{"compound": "otherwise clean Si(001)-2×1, with its top layer of Ge", "system": "reaction SnH2* → SnH* + H* (decomposition of an adsorbed fragment; the group's H moves to a surface Ge atom that is bonded to its site) bridging neighbouring atoms of two dimers in one row (Ge and Ge), 2.36 nm² cell", "method": "r2SCAN+rVV10", "remark": "the reference surface relaxed to a lower form", "saddle-point distance R(H···Ge) of the bond formed in the reaction [Å]": 2.16, "TS bond length of the scissile Sn-H bond [Å]": 1.87, "imaginary wavenumber of the transition state (lower limit) [cm⁻¹]": 224}
{"compound": "(101̄0) face of AlN with no preadsorbed species", "system": "etch step *AlCl + HCl(g) → *AlCl-Cl + H (on 1 N), where Cl is shared with Al (HCl splitting its H-Cl bond; once the site has reacted with 1 HCl), cell area 0.93 nm²", "method": "r2SCAN+rVV10", "remark": "not checked against measurements; other bonds change too; the product isn't quite the equation's", "product energy minus the sum of the isolated reactant energies [eV]": -2.94}
{"compound": "amorphous In-Ga-Zn oxide (In:Ga:Zn = 5:1:3)", "system": "O atom (neighbours Zn at 2.02 Å (which has 4 O), In at 2.04 Å (4 O), Zn at 2.13 Å (4 O), In at 2.23 Å (6 O); 2.51 Å from the defect) at an O vacancy (charge +2; the missing O was bonded to 2 In and 2 Zn; nearest metals In at 2.1 Å, Zn at 2.2 Å, In at 2.6 Å, Zn at 2.8 Å and In at 3.4 Å)", "method": "r2SCAN ΔSCF", "remark": "not checked against measurements; a learned potential made the glass; without the cell's charged background, about 0.2 eV higher per unit of positive charge", "oxygen 1s core-level binding energy minus its mean value in the film without defects [eV]": 0.68}
{"compound": "clean Rh(111)", "system": "band of the bend of CH bonded to two C and Ru (mixed with the C-C stretch of CH bonded to two C and Ru; the highest in wavenumber of 6 such; 2 modes per cell) at the reacting site after the step RuCp2 → Ru(C5H5)* + C5H5*, 1.0 nm² surface cell", "method": "rev-vdW-DF2", "remark": "not checked against measurements; the product may have lower forms", "IR intensity per cell from the dynamic dipole normal to the surface [km/mol]": 0.0}
{"compound": "outward F diffusion at ScSi(010) (Sc-terminated)", "system": "with c < a < b, 10.3 fluorine atoms per square nanometre adsorbed (6 per cell), the most weakly bound one diffusing from its most stable site between 2.15 and 4.3 Å deep to its most stable site up to 2.15 Å deep, the others staying on the surface", "method": "rev-vdW-DF2", "remark": "not checked against measurements; a whole plane shifted sideways, so it may depend on the slab's size; the saddle leads to a state with a displaced host atom; the saddle leads to a state with another adatom moved", "energy barrier for the entire pathway, neglecting zero-point vibrational energy [eV]": 1.26, "ZPE(TS) − ZPE(IS) [eV]": -0.02, "frequency factor at 300 °C [s⁻¹]": 6.4e+12}
{"compound": "hydroxylated bixbyite Y2O3(111), with 3.1 bridging OH per nm²", "system": "C atom (in C2H3O2; bonded to 3 H and C) of reacted acetic acid (split into C2H3O2 (on Y) and H (on O)), coverage 0.52 per nm²", "method": "r2SCAN+rVV10", "remark": "other products may be lower", "internuclear distance of the carbon-hydrogen bond [Å]": 1.09, "C–C bond length [Å]": 1.51, "height above the topmost non-hydrogen atom of the adsorbate-free surface [Å]": 2.5}
{"compound": "clean Ir(111)", "system": "ordered monolayer of the amine C10H6F17N (R-NH2 → RNH2*, R = 1H,1H,2H,2H-perfluorodecyl), packing density 2.62 molecules/nm², 1 per supercell", "method": "BEEF-vdW on rev-vdW-DF2 geometries", "remark": "not checked against measurements", "WF of the uncoated surface [eV]": 5.72}
{"compound": "alpha-cristobalite SiO₂ (101) surface carrying 4.9 × 10¹⁴ single silanols/cm²", "system": "band of the umbrella of CH3 bonded to C (mixed with the C-C stretch of CH2 bonded to C and Ru; 4 modes per cell) at the reacting site after the step O-H* + Ru(EtCp)(dmpd) → O-Ru(dmpd)* + EtCpH (dmpd = 2,4-dimethylpentadienyl), 1.6 nm² surface cell", "method": "DFT-PBEsol", "remark": "not checked against measurements; the product may have lower forms", "IR intensity per cell from the dynamic dipole normal to the surface [km/mol]": 2.4}
{"compound": "surface reaction Si₃H₈* → SiH₃SiH₂SiH₂* + H* on the (110) face of CsCl-type RuSi with mixed Ru–Si termination and 6.2 preadsorbed CO per nm²", "system": "supercell area of 0.97 nm²", "method": "RPBE//rev-vdW-DF2", "remark": "not checked against measurements; it may split as it lands", "reaction energy relative to isolated adsorbed species, without coadsorbate interactions [eV]": -0.28}
{"compound": "gaseous MoO2(acac)2", "system": "name: bis(acetylacetonato)dioxomolybdenum", "method": "G0W0@ωB97X-D3(BJ)//ωB97X-D3(BJ)", "remark": "not checked against measurements", "ionization energy of occupied level 19, counted from the highest, degenerate levels grouped [eV]": 15.3, "ionization energy of occupied level 20, counted from the highest, degenerate levels grouped [eV]": 15.7, "ionization energy of occupied level 21, counted from the highest, degenerate levels grouped [eV]": 16.5, "ionization energy of occupied level 22, counted from the highest, degenerate levels grouped [eV]": 17.0, "ionization energy of occupied level 23, counted from the highest, degenerate levels grouped [eV]": 17.8, "ionization energy of occupied level 24, counted from the highest, degenerate levels grouped [eV]": 18.5}
{"compound": "platinum (Pt)", "space_group": "Fm3̄m", "system": "(221) surface, non-reconstructed, misoriented from the (111) plane", "method": "r2SCAN+rVV10 on rescaled PBEsol geometries", "remark": "not checked against measurements", "E_surf [J/m²]": 2.18, "lab value": "Pt (Fm-3m): mean surface energy 2.28 J/m² (polycrystal)"}
{"compound": "hydrogen interstitial defect in amorphous In-Sn-Zn oxide of metal composition In:Sn:Zn = 1:1:1", "system": "average over sites", "method": "r2SCAN + transition-state theory", "remark": "a learned potential made the glass; not checked against measurements; leaves out hops that are too fast for the theory, which lowers the mean", "log10 of the proton hop rate (s⁻¹) to another O, lowest-barrier hop, charge state +1, 100 °C": 4.7, "log10 of the proton hop rate (s⁻¹) to another O, lowest-barrier hop, charge state +1, 250 °C": 7.1, "log10 of the proton hop rate (s⁻¹) to another O, lowest-barrier hop, charge state +1, 400 °C": 8.5}
{"compound": "clean Ag(111)", "system": "ordered monolayer of the thiol C11H24OS (R-SH → RS* + ½ H2, R = 11-hydroxyundecyl), packing density 5.56 molecules/nm², 2 per supercell", "method": "rev-vdW-DF2", "remark": "this kind of calculation missed its lab check; without the metal adatoms that real thiolates bind; such tilts were far too large", "average chain tilt angle with respect to the surface normal [degrees]": 11.5}
{"compound": "Ga₇AlAs₈", "space_group": "F4̄3m", "system": "gallium-site potassium (KGa), site 24g of an ordered alloy, 4 As neighbours, ⟨d⟩ = 2.46 Å", "method": "DFT-HSE06", "remark": "spin-orbit coupling matters here, and is left out", "(0/-) defect level above the top of the valence band [eV]": 0.54, "(0/-) defect level below the bottom of the conduction band [eV]": 0.95, "(-/2-) defect level above the top of the valence band [eV]": 0.80, "(-/2-) defect level below the bottom of the conduction band [eV]": 0.69}
{"compound": "magnesium aluminate spinel", "space_group": "Fd3̄m", "system": "magnesium-site hafnium (HfMg)", "method": "DFT-r2SCAN", "shortest Hf–O bond length, q = -1 [Å]": 1.97, "Hf displacement from the ideal lattice site, charge state -1 [Å]": 0.20}
{"compound": "β-Si₃N₄(0001) with NH₂ at 6.0 × 10¹⁴ cm⁻² and NH at 6.0 × 10¹⁴ cm⁻²", "system": "reaction B-N-H* + Ti(NMe2)4 → B-N-Ti(NMe2)3* + HNMe2 (next cycle's ligand exchange; following N-H* + BCl3 → N-BCl2* + HCl and then N-BCl2* + NH3 → N-BCl(NH2)* + HCl and then N-BCl(NH2)* + NH3 → N-B(NH2)2* + HCl; the grafted B is bonded to one NH of the surface), cell area 1.50 nm²", "method": "r2SCAN+rVV10", "zero-point vibrational energy (ZPVE) correction to the barrier from the adsorbed state [eV]": -0.11, "ZPE(TS) − ZPE(separated reactants) [eV]": -0.09, "vibrational zero-point contribution to the adsorption energy ΔE_ads in the pre-reaction complex [eV]": 0.03, "ZPE contribution to ΔE_rxn (separated products relative to separated reactants) [eV]": 0.00}